DFT results

At the DFT-PBEsol level, the band of the rock of CH3 bonded to Si (mixed with the antisymmetric Si-C stretch of CH3 bonded to Si; the 3rd highest in wavenumber of 3 such; one mode per cell) at the reacting site after the step O-H* + SiMe3Cl → O-SiMe2Cl* + CH4 on a-SiO₂ (4.1 OH/nm²) (A_cell = 1.5 nm²) (remark: not checked against measurements; one small patch, and a learned potential made the glass; the product may have lower forms; rough, from few k-points) shows a sum of the two in-plane components of the infrared intensity per cell of 29 km/mol. At the r²SCAN+rVV10 on rev-vdW-DF2 geometries level, an ordered monolayer of the carboxylic acid C7H6O2 (R-COOH → RCOO* + H*, R = phenyl, H* on a surface anion) on alpha-phase Al₂O₃ with a clean exposed (0001) plane (coverage 2.56 molecules nm⁻², 1 per surface cell) (remark: not checked against measurements) shows a ΔE_rxn per molecule (vs uncoated surface + gas, negative if favourable) of -2.73 eV. At the scalar-relativistic MP2 level, an isolated C⁰–Ir⁰ atom pair (lowest electronic state found, head-on collision, vs. center-of-mass energy) (remark: not checked against measurements) shows a closest-approach distance at 300 eV of 0.646 Å, a closest-approach distance at 1000 eV of 0.4448 Å and a closest-approach distance at 3000 eV of 0.2967 Å. According to unimolecular rate theory on ωB97M(2)//PBE0-D3(BJ), gaseous cyclo[C(CH2CH3)(SiCl3)CHCHCHCH] (at 10 Pa with 100 Pa N₂ as the bath gas) (remark: the same calculation in ωB97M-V missed its lab check on main-group rates; faster routes may be missing) has a lg(k_upper / s⁻¹) at 100 °C, one-step unimolecular decomposition, sum over channels of -21.4, a lg(k_upper / s⁻¹) at 200 °C, one-step unimolecular decomposition, sum over channels of -12.4, a lg(k_upper / s⁻¹) at 300 °C, one-step unimolecular decomposition, sum over channels of -6.5, a lg(k_upper / s⁻¹) at 400 °C, one-step unimolecular decomposition, sum over channels of -2.4 and a T(k_tot,upper = 0.01 s⁻¹) for one-step unimolecular decomposition of 410 °C. At the PBEsol on HSE06 geometries level, the model's 5 O atoms bonded to two In and one Ga in the amorphous InGaZnO4 in a stack of amorphous Al2O3 on amorphous InGaZnO4 (remark: atoms' shifts narrowly missed their lab check; one small model of the interface) shows an avg. initial-state O 1s CLS vs. mean BE in the a-InGaZnO₄ interior of -0.40 eV, a lowest initial-state O 1s BE shift with respect to the average line position inside the a-InGaZnO₄ of -0.69 eV and a highest initial-state O 1s binding energy shift with respect to the average inside the a-InGaZnO₄ of 0.11 eV. At the r²SCAN+rVV10 level, monoclinic ZrO₂ (P21/c) alloyed with Ti at 3.12% of the metal sites (relaxed lattice parameters and positions (zero stress), one Zr₃₁TiO₆₄ SQS, no configurational averaging) shows an ECN of Ti of 5.8, an average bond distance of Ti to its bonded neighbors of 2.015 Å, an ECN of Zr of 6.7, an average bond distance of Zr to its bonded neighbors of 2.141 Å, an ECN of O of 3.4 and an average bond distance of O to its bonded neighbors of 2.137 Å. At the transition-state theory on optB88-vdW//r²SCAN+rVV10 level, the reaction SiH3(NiPr2) → SiH2(NiPr2)* + H* (SiH3(NiPr2) = (diisopropylamino)silane) at a full inhibitor layer of aniline (bound by aniline → C6H6N* + ½ H2; 2.6 per nm²), less one molecule per cell, on bare Mo(110) (1.54 nm² cell, gas at 10 Pa) (remark: not checked against measurements; from a constrained structure, not a true saddle; other bonds change too; the true top may be higher; with estimated vibrations) shows a log10 of the site-normalized net reaction rate in s⁻¹ at 150 °C, with competing channels neglected of 4.3, a log10 of the site-normalized net reaction rate in s⁻¹ at 250 °C, with competing channels neglected of 4.3 and a log10 of the site-normalized net reaction rate in s⁻¹ at 350 °C, with competing channels neglected of 4.3. At the CCSD(T)//ωB97X-D3(BJ) level, electron-impact cracking of BOF gas to BF⁺ + O + 2e⁻ (remark: not checked against measurements) shows a thermodynamic threshold (T = 0 K) of 18.40 eV. At the CCSD(T)//ωB97X-D3(BJ) level, the gas-phase dissociative electron attachment e⁻ + RuOF3 → RuF3⁻ + O (remark: not checked against measurements; a large triples correction) shows a thermodynamic threshold (T = 0 K) of 0.93 eV. According to DFT-HSE06, a missing Zr atom (v(Zr)) in Hf1 O4 Zr1 [Pc, no. 7] (polar orthorhombic phase, Hf and Zr in alternate (001) planes, charge -1, spin 1/2, about C1 symmetry, nucleus: O with 1 O at 1.32 Å, 1 Zr at 2.29 Å and 1 Hf at 2.38 Å, 1.32 Å from the atom with the most spin) (remark: the state is in doubt) has a p-projected spin magnetization within the atom's PAW sphere of 0.274 electrons. At the DFT-r2SCAN level, a B interstitial defect (Bᵢ) in m-HfO₂ (μ_tot(q = +3) = 0 μB, μ_tot(q = +2) = 1 μB, q = +3 in a metastable atomic configuration) (remark: one charge is never the lowest (negative U); the carrier changes its orbital on the way; the host also self-traps holes; from an extrapolated curve; such barriers missed their lab check, and real ones can be far lower) shows an Eb (Marcus), hole capture, q = +2 of 0.26 eV. According to RPBE//rev-vdW-DF2, the surface dissociation step AlHF* + * → AlF* + H* on Al/Ir-terminated IrAl(110) (remark: this method puts whole depositions too far uphill; a bond is so stretched that an adsorbate may be little more than its pieces) has a reaction energy relative to isolated adsorbed species, without coadsorbate interactions of -0.13 eV. According to optB88-vdW//r²SCAN+rVV10, the reaction Ru(EtCp)2 → C14H17Ru* + H* (by C-H scission; Ru(EtCp)2 = bis(ethylcyclopentadienyl)ruthenium) at a full inhibitor layer of acetic acid (bound by AcOH → C2H3O2* + ½ H2; 6.8 per nm²) on bare Co(0001) slab (slab cell with a surface area of 1.47 nm²) (remark: not checked against measurements; an unconfirmed saddle; the inhibitors move aside, over an unknown barrier) has a TS energy relative to separated reactants of 1.29 eV, an activation barrier from the adsorbed state of 2.09 eV and an inhibitor-induced shift in transition-state energy (inhibited minus uninhibited surface, each at its best site) of 1.74 eV. According to transition-state theory on rev-vdW-DF2//r²SCAN+rVV10, MoO2Cl2 adsorbed on a full inhibitor layer of 1-hexyne (bound by BuCCH → C6H9* + ½ H2; 5.6 per nm²), less one molecule per cell, on clean (100)-oriented TiN surface (slab cell with a surface area of 1.78 nm²) (remark: not checked against measurements; it binds more strongly between the inhibitors; with estimated vibrations) has a log10(k_des/s⁻¹) for molecular desorption at 250 °C of 12.5. At the PBEsol on HSE06 geometries level, O on the C site (O(C)) in 4H-SiC [P6₃mc, no. 186] (4H polytype, charge +1, spin 1/2, on the hexagonal site of C, about Cs symmetry, nucleus: Si with 4 C at 1.88 to 1.89 Å, 3.09 Å from the atom with the most spin, mean of 2 alike) (remark: the isotropic part lacks core polarization) shows a ²⁹Si isotropic hyperfine coupling constant of -36.7 MHz and a ²⁹Si dipolar hyperfine coupling T (A∥ = a_iso + 2T) of -1.22 MHz. At the HISS level, a near-interface Ge dangling bond backed by three O, GeO₂ on Ge(001) (3.7 Å into the amorphous GeO2 from interface 2, total charge 0, reaction: Ge-H + H2O → Ge-OH + H2) (remark: one path at one site in one model; the products have a lower arrangement; not checked against measurements) shows an Ea,rev of 1.80 eV and an energy of reaction (final minus initial state) of 0.66 eV.